{"formula": "LiNbO3-type LiTaO3(11-20)", "case": "10.3 Å thick film", "xc": "DFT-PBE", "electron affinity (EA) [eV]": 3.27}
{"formula": "SnGeSiN4", "sg": "Pm", "case": "gallium incorporated on the tin sublattice (Ga_Sn) (site 1 of 2), 1-in-4 replacement", "xc": "DFT (LDA)", "remark": "doubtful: the cell isn't fully relaxed", "calculated largest Eg near the Fermi energy [eV]": 2.526, "calculated occupied-unoccupied gap [eV]": 0.000}
{"formula": "PtPdGeSi", "sg": "Pmn21", "case": "(100) surface, 3.6 Å film", "xc": "optB88-vdW", "work function Φ [eV]": 4.93}
{"formula": "hcp Ni(10-10)", "case": "17.2 Å thick film", "xc": "DFT (r2SCAN)", "remark": "doubtful: it includes the strain energy of another functional's geometry", "surface energy per unit area [J m-2]": 2.14, "lab value": "Ni (Fm-3m): mean surface energy 1.94 J/m² (at melting point, in vacuum, zero creep)"}